Computed values

* CaTi2Sn2 (P4/nmm): DFT (PBE) (remark: doubtful) net magnetization 0.50 μB/atom
* antifluorite Li2Se, +0.5% biaxial strain in the (110) plane: DFT (PBE) theoretical minimum direct band gap 3.338 eV
* CdSnS2 (P4mm, no. 99): MACE-MPA-0 (machine-learned potential) (remark: doubtful: it includes the strain energy of another functional's geometry) heat of formation -0.27 eV atom⁻¹
* Au2Bi (Fd-3m, no. 227), at 1.5 GPa: DFT (PBE) lowest ω_opt(Γ) (< 0 if imaginary) 15.52 1/cm
* wurtzite CdO (P63mc, no. 186): PET-OMat-S (machine-learned potential) bulk modulus 92 GPa; vs expt.: CdO (Fm-3m): bulk modulus = 140 GPa
* Ga7CCl12 (R-3, no. 148), at 4 GPa: DFT (PBE) dilatation ΔV/V -9.900 %
* cubic ScB12: DFT (LDA) DOS within ~0.4 eV of E_F 0.080 states/eV per atom
* BiSbS2 (P3m1, no. 156): PBE+D3(BJ) volume 25.7 Å³/atom
* B3P2As (I-4m2, no. 119), -1% uniaxial strain along [100]: r2SCAN+D3(BJ) (remark: doubtful) electron effective mass 0.32 mₑ
* Na6AsPO8 (P23, no. 195): mBJ electron effective mass 0.74 mₑ
* LiMg (R-3m, no. 166): PET-MAD-S 1.6 (machine-learned potential) volume 21.0 Å³/atom
* Al4P3As (Cm), +1.2% biaxial strain in the (001) plane: DFT (PBE) lowest ω_opt(Γ) (< 0 if imaginary) 94.47 1/cm, relative permittivity ε_r (electronic contribution, averaged over directions) 8.522, mean long-wavelength refractive index 2.919
* GeSe2O6 (P21/c, no. 14): DFT (r2SCAN) (remark: doubtful: it includes the strain energy of another functional's geometry) heat of formation -1.08 eV atom⁻¹
* Ga4ScAlN6 (Cm, no. 8), -3.6% uniaxial strain along [001]: DFT (PBE) volume 11.8 Å³/atom
* Cr3SiO8 (Pmmm, no. 47), +2.4% uniaxial strain along [001]: PET-OMat-S (machine-learned potential) ΔE vs. the undeformed cell 6.531 meV/atom, uniaxial stress σ (positive in tension) 8.957 GPa
* BaPbZr2O6 (Pmm2, no. 25), -0.8% uniaxial strain along [001]: DFT (PBEsol) theoretical band gap E_g 3.33 eV
* EuVSe4 (I41/amd, no. 141): DFT (r2SCAN) maximum atom-resolved spin moment 6.277 μB
* ZrNbO4 (Pmc21, no. 26): MACE-MPA-0 (machine-learned potential) heat of formation -2.99 eV atom⁻¹
* cementite-type Ni3C, +3.6% uniaxial strain along [001]: DFT (PBEsol) volume 9.1 Å³/atom
* Sc2AgSiN4 (P-6m2), on the lattice of Sc2AgGeN4: vdW-DF-C09 (remark: doubtful) DOS within ~0.2 eV of E_F 0.173 states/eV per atom
* GeSi3 (R3m, no. 160), +2% biaxial strain in the (0001) plane, other dimensions held: DFT (PBE) ΔE vs. the undeformed cell 10.60 meV/atom, average in-plane stress (tensile positive) 3.833 GPa
* Eu3GaO (Pm-3m), +3% uniaxial strain along [111], other dimensions held: DFT (PBE) theoretical band gap E_g 0.00 eV
* Ag11CuSn4 (Pm, no. 6), -3% biaxial strain in the (001) plane: DFT (PBE) ΔE vs. the undeformed cell 10.31 meV/atom, average in-plane stress (tensile positive) -2.369 GPa
* cubic perovskite SrVO3, -0.5% biaxial strain in the (110) plane: DFT (PBE) mass per unit volume 5.372 g/cm3, mean nearest-neighbor separation 2.089 angstrom, minimum first-shell distance around O 1.926 angstrom, longest O–neighbour distance in the first coordination sphere 1.934 angstrom, strain perpendicular to the (110) plane 0.324 %